DFT results

Task: estimate the r2SCAN meta-GGA result for the (001) surface of Ta-W-Mo compound Ta₂WMo₈ (#12) (20.5 Å thick).
Answer: density of states within about 0.2 eV of the Fermi energy 0.641 states/eV per atom

Q: What does rev-vdW-DF2 give for the (001) surface of LaRhSn2 (Cmcm) (9.2 Å film) (remark: doubtful: it includes the strain energy of another functional's geometry)?
A: The surface energy γ is 0.95 J/m².

Q: What does HSE06 hybrid DFT give for the (101) surface of Y-Pd-Al compound Y₂Pd₂Al (#127) (11.7 Å thick)?
A: The computed band gap Eg is 0.00 eV.

Q: What does B1WC give for Ga₅N₂PAs₂ (#8)?
A: The computed widest DOS gap near the Fermi level EF is 0.427 eV and the computed E_gap (HOMO-LUMO) is 0.427 eV.

Q: What does SCAN+rVV10 give for the (100) surface of strontium tin sulfide (SrSnS₂) (#11) (8.4 Å thick)?
A: The computed band gap Eg is 1.50 eV.

Q: What does DFT-LDA give for the (101̄1) surface of strontium magnesium arsenide (SrMg₂As₂) (#164) (10.1 Å thick) (remark: doubtful: it includes the strain energy of another functional's geometry)?
A: The surface energy γ is 0.67 J/m².

Q: What does N12 give for the Nb-W-Mo compound NbW₆Mo (#123)?
A: The density of states within about 0.4 eV of the Fermi energy is 0.441 states/eV per atom.

Task: estimate the GGA-PBEsol result for the Mn-Pd-Ni-Ga compound MnPdNiGa (#119).
Answer: density of states within about 0.2 eV of the Fermi energy 0.336 states/eV per atom, average vF 5.158 10⁵ m/s, DOS spin polarization near EF 11.26 %, isotropic shear modulus μ (Hill approximation) 62.56 GPa, VRH Young's modulus 167.7 GPa and second-order elastic constant C11 215.7 GPa

Q: What does r2SCAN meta-GGA give for Ga substituting for Al in FeAlGe (P42/mmc) (12.5% Ga)?
A: The cell length a is 4.017 angstrom, the lattice parameter c is 5.365 angstrom, the average nearest-neighbor distance at the 10-coordinate dopant site is 2.653 angstrom and the volume change per atom is 0.101 %.

Task: estimate the GGA-PBEsol result for nickel boride (Ni₂B) (#62).
Answer: density of states within about 0.4 eV of the Fermi energy 0.596 states/eV per atom

Q: What does MGGAC give for a slab model of the (100) surface of Sc-Hf-Cu compound ScHfCu (about 8 Å thick, with nickel in place of the outermost copper)?
A: The density of states within about 0.2 eV of the Fermi energy is 0.768 states/eV per atom, the DOS spin polarization near EF is 12.18 % and the maximum site-projected spin moment is 0.355 μ_B.

Q: What does r2SCAN meta-GGA give for SrMg8Zn4 (I4/mmm)?
A: The cell length a is 9.803 angstrom and the lattice parameter c is 5.620 angstrom.